Calculated properties

crystal & symmetry & system & functional & remark & result \\
\hline
cubic yttrium oxide & Ia-3, cubic & Zr–Al complex (Zr_Y–Al_Y), charge +1, C1 symmetry, local vibrational mode: the highest of 2 found about its light atoms, mainly a stretch of O-Al & DFT-r2SCAN & the structure may be metastable in r2SCAN & share of the mode's kinetic energy (on an O 1.81 Å from the defect's Al) 0.47; share of the mode's kinetic energy (on the defect's Al) 0.26; share of the mode's kinetic energy (on an O 1.82 Å from the defect's Al) 0.06; angle of the motion from a ⟨110⟩ direction (for the defect's Al) 5 degrees \\
H at an interstitial site near the interface between (1-100)-oriented 4H-SiC and its SiO2 overlayer & - & 1.8 Å into the 4H-SiC from interface 2, bonded to 1 Si at charge +1, bonded to 1 Si at charge -1 & HISS & one site in one model; shallow levels aren't counted; includes a wider rearrangement of the stack; involves a charge that breaks a bond of the interface's own; the defect moves or rebonds away from this site & stable charge with the Fermi level at the VBM of 4H-SiC 1 e; stable charge with the Fermi level at the CBM of 4H-SiC -1 e \\
Si_Se in free-standing monolayer GaSe & - & - & rev-vdW-DF2 & such values missed their lab check & transition level above valence band (0/-1) 1.63 eV; transition level below conduction band (0/-1) 0.23 eV; transition level relative to the vacuum level (0/-1) -4.39 eV; transition level above valence band (-1/-2) 2.28 eV; transition level below conduction band (-1/-2) -0.42 eV; transition level relative to the vacuum level (-1/-2) -3.73 eV \\
bare Co(0001) & - & surface Co atom (bonded to 9 Co, and to Ti of the adsorbate; level with the adsorbate-free surface's top heavy atom; one of 2 alike) beside the adsorbed product of the step Ti(NMe2)4 → Ti(NMe2)3* + NMe2*, coverage 1.19 per nm² & PBEsol ΔSCF on r2SCAN+rVV10 geometries & its lab check passed, but had no case like this; the product may have lower forms; about the mean of a spin-split line & core-level Co 2p3/2 binding-energy shift (relative to the substrate's own line) -0.09 eV \\
Si-O bond breaking by the H3PO4/H3O⁺ pair in the water-solvated Si(OSiH3)2(CH3)-OSiH3 cluster model of a low-dielectric-constant organosilicate & - & extra explicit H2O: 3, etchant: 1 mol/L, preassociated, pathway: direct, no adduct & ωB97M-V/SMD//B3LYP-D4 & this method missed its lab check & electronic energy of the transition state relative to the separated reactants (Si-O forms, Si-O breaks and 2 H transfers) 8.7 kJ/mol \\
Ti(CH3)Cl2···SiCl4 product complex formed by gas-phase abstraction from Ti(CH3)Cl3 by SiCl3 & - & calculated as a doublet & ωB97M-V//ωB97X-D3(BJ) & not checked against measurements & enthalpy at 298 K relative to the separated reactants -98.5 kJ/mol \\
Si0.5Ge0.5(100) with OH on each dimer's Si and H on its Ge, on alternate sides of the row, with adsorbed NO & - & molecular adsorbate, areal density 0.82 nm⁻² & r2SCAN+rVV10 & one random arrangement of the alloy; at best metastable, as a reacted form is lower in r2SCAN+rVV10 & shortest nonbonded distance from adsorbate N to surface Ge 2.88 Å; largest change in N-O bond length on adsorption 0.012 Å \\
interstitial N near the interface of HfO2/SiO2 on Si(001) (model 2) & - & 0.3 Å into the amorphous SiO2 from interface 3, the second interface of SiO2 with HfO2, bonded to 1 Hf + 1 O + 1 Si at charge 0, bonded to 1 O + 2 Si at charge -1, Fermi level at the VBM of Si, against N2 molecules & DFT-HSE06 & one site in one model; its depth differs with its charge; not checked against measurements & formation energy (charge -1) 3.23 eV \\
0.25 ML O(hcp)/Ru(0001)-(2×2) & - & surface Ru atom (bonded to O and 9 Ru, and to S of the adsorbate; 1.1 Å below the adsorbate-free surface's top heavy atom; one of 2 alike) beside intact adsorbed SO2, surface coverage 0.99 nm⁻² & r2SCAN on r2SCAN+rVV10 geometries & - & Bader charge of Ru (ground state) 0.26 e; Bader charge of Ru (with the core hole, counting its charge) -0.06 e \\
protonolysis reaction Ta(OH)F4(g) + H2O(g) → Ta(OH)2F3(g) + HF(g) & - & - & CCSD(T)//ωB97X-D3(BJ) & the same calculation in ωB97M-V missed its lab check on transition metals' reaction enthalpies & reaction enthalpy at 298 K 27.8 kJ/mol \\
hexagonal gallium nitride & - & Li–Al complex (Li_Ga–Al_Ga), spin magnetic moments of 3 and 2 μB in charge states +1 and 0, respectively & r2SCAN + one-dimensional multiphonon theory with HSE06 coupling & the same atoms are lower as another defect; the spin is unsure; the carrier changes its orbital on the way; one charge would lose its carrier to a band; from an extrapolated curve; such values missed their lab check badly, and real capture can be far faster & direct multiphonon capture cross-section at 300 K (hole capture at charge 0) 8.3e-18 cm² \\
aqueous oxidation of the Si-H bond of Si(OSiH3)(SiH3)2-H (a cluster model of silicon's native oxide) by peracetic acid with HF & - & 3 more explicit waters, c(etchant) = 1 mol/L, etchant preassembled, oxidation in multiple steps & LC-ωPBE-D3(BJ)/SMD//B3LYP-D4 & this method missed its lab check & Gibbs energy of the reactant complex relative to the separated reactants (25 °C) 26.9 kJ/mol; Gibbs energy of the first transition state relative to the separated reactants (Si-O forms and 3 H transfers, 25 °C) 78.7 kJ/mol; Gibbs energy of the intermediate relative to the separated reactants (adduct, 25 °C) 72.6 kJ/mol; Gibbs energy of the second transition state relative to the separated reactants (H-O forms, Si-H breaks, O-O breaks and 3 H transfers, 25 °C) 119.6 kJ/mol; Gibbs energy of the product complex relative to the separated reactants (25 °C) -429.1 kJ/mol \\
O vacancy with added F near the amorphous ZrO2/amorphous SiO2 interface & - & 0.3 Å into the a-ZrO2 from interface 1 & DFT-HSE06 & one site in one model; not checked against measurements & binding energy (positive if bound) relative to a free F atom (charge +1 before and after) 6.90 eV; binding energy (positive if bound) relative to a free F atom (charge 0 before and after) 4.74 eV; binding energy (positive if bound) relative to a free F atom (Fermi level at the CBM of amorphous ZrO2) 5.01 eV \\
PtAl2 & Fm-3m & Co migration by the vacancy mechanism, on Al's site, paired with a vacancy of Al & optB86b-vdW on r2SCAN geometries & - & magnetic moment of Co (in the lowest state) 0 μB \\
the reactant complex of the gas-phase abstraction IrH(CO)4 + Cl → Ir(CO)4 + HCl & - & doublet & PBE0-D3(BJ)//ωB97X-D3(BJ) & not checked against measurements; strong spin-orbit coupling is left out & enthalpy at 298 K relative to the separated reactants -92.0 kJ/mol \\
clean AlN(0001)-2×2 with Al adatoms & - & neutral Y atom on Al's site, 1.00 nm² cell & r2SCAN+rVV10 & includes a rearrangement of the surface; its k-points omit Γ, so the gap may be too wide & highest occupied level of the slab (with Y in an adatom's place, relative to vacuum) -3.35 eV; lowest unoccupied level of the slab (with Y in an adatom's place, relative to vacuum) -2.14 eV; highest occupied level of the slab (with Y in the top atomic layer (a site that bears an adatom), relative to vacuum) -4.14 eV; lowest unoccupied level of the slab (with Y in the top atomic layer (a site that bears an adatom), relative to vacuum) -3.08 eV \\
otherwise H-covered AlN(0001) & - & reaction C2H5* + H* → C2H6(g) (recombinative desorption) at two neighbouring top atoms (Al-C2H5 and Al-H), H on three top atoms in four, 1.00 nm² cell & HSE06-D3(BJ)//r2SCAN+rVV10 & not checked against measurements & reaction energy (to the separated products) 2.96 eV \\
amorphous In-Ga-Zn-O (In:Ga:Zn = 5:1:6) & - & Zn atom (bonded to 4 O at 1.96 to 2.05 Å), non-defective cell, melt-quench realization 7 & DFT-r2SCAN & such values missed their lab check; a learned potential made the glass & quadrupole coupling C_Q of ⁶⁷Zn 23.1 MHz; field-gradient asymmetry η 0.37 \\
amorphous InGaZnO4 (cooled at 270 K/ps) & - & O atom (of those within 4 Å) whose 1s level changes most at an O vacancy (charge +2) & r2SCAN ΔSCF & not checked against measurements; a learned potential made the glass; without the cell's charged background, about 0.2 eV higher per unit of positive charge; some sites aren't minima in HSE06; some sites include a lasting rearrangement of the glass & core-level O 1s binding-energy shift (relative to its element's mean in the defect-free film, mean over 34 sites) 0.59 eV; core-level O 1s binding-energy shift (relative to its element's mean in the defect-free film, lowest of 34 sites) -0.94 eV; core-level O 1s binding-energy shift (relative to its element's mean in the defect-free film, highest of 34 sites) 1.40 eV \\
Ta dissolved interstitially in a-SiCN:H with 39% H & - & Fermi energy at midgap & DD-PBE0 on r2SCAN geometries & not checked against measurements; the glass is a bond-switching model; no lower charge was tried & most stable charge state 1 e \\
Si2N2O & Cmc21 & K migration by the interstitial mechanism, path: the lowest for long-range travel along one line, charge +1 & DFT-HSE06 & not checked against measurements & migration barrier 0.88 eV; migration volume (positive if pressure raises the barrier) 1.5 Å³; slope of the migration barrier with tensile biaxial strain in the (001) plane -33 meV/%; slope of the migration barrier with tensile strain under uniaxial stress along [100] 18 meV/% \\
amorphous Ga-Zn oxide (Ga:Zn = 1:5) & - & Zn atom (bonded to 4 O; 3.91 Å from the defect) at an O vacancy (charge 0; the missing O was bonded to 2 Ga and 1 Zn; nearest metals Ga at 1.3 Å, Ga at 1.5 Å, Zn at 2.6 Å, Zn at 3.1 Å and Zn at 3.1 Å) & LAK on r2SCAN geometries & such values missed their lab check; a learned potential made the glass & quadrupole coupling C_Q of ⁶⁷Zn -21.6 MHz \\
cubic diamond (carbon) & - & N–Ge complex (N_C–Ge_C), q = 0, S = 1/2, approximate Cs symmetry & r2SCAN on HSE06 geometries & - & net spin on all the C atoms 0.82 electrons; net spin on all the Ge atoms 0.00 electrons; net spin on all the N atoms 0.18 electrons \\
gaseous MoH2(CH2CHCHCH2)2 & - & - & ωB97X-D3(BJ) & - & dipole moment 0.43 D \\